DFT results

DFT-r2SCAN gives Ra2Cu2O3 (space group C2/m) a m*_DOS (electrons) of 0.85 m0, an effective density of states in the conduction band at 300 K of 2e+19 per cm³, a ΔE to next CB of 1.00 eV, an effective mass of holes of 6.4 m0, a m*_DOS,h of 16 m0 and a valence-band effective DOS at 300 K of 1.6e+21 per cm³. DFT-r2SCAN predicts that the 193Ir Mössbauer effect in MgIr2Ge (space group P4/mmm) has an isomeric shift of iridium referred to Ir metal of -0.84 mm/s.